{"compound": "In2Bi2Te5", "space_group": "P-3m1, #164", "method": "r²SCAN, from the Fermi surface", "r2SCAN mean plasma frequency ωp [eV]": 3.29}